When Hf_Si in TaSi2 (P6222, #180) (chemical potentials bounded by the elemental phases or spontaneous vacancy formation, competing compounds not considered) is calculated with PBEsol on r²SCAN geometries (remark: not checked against measurements), the Hf impurity formation energy in the Ta-rich limit, referenced to bulk Hf is 1.08 eV and the Hf impurity formation energy in the Si-rich limit, referenced to bulk Hf is 1.95 eV.